{"formula": "NbVB2", "sg": "P21/m", "case": "P21/m order with 60% unlike pairs", "xc": "DFT-PBEsol", "cell volume per atom [Å³ per atom]": 10}